Simulation summary

## Ru(0001) surface with a (2×2) overlayer of O in hcp hollows at 0.25 ML coverage, band of the Al-C stretch of CH3 bonded to Al and Ru (mixed with the symmetric Ru-O stretch of O bonded to Al and three Ru; Al-C stretch of CH3 bonded to Al; the lower in wavenumber of 2 such; one mode per cell) at the reacting site after the step AlMe3 → AlMe2* + Me*, lateral cell size 1.0 nm²
PBEsol results
remark: not checked against measurements; the product may have lower forms
infrared intensity per cell for polarization perpendicular to the surface: 11 km/mol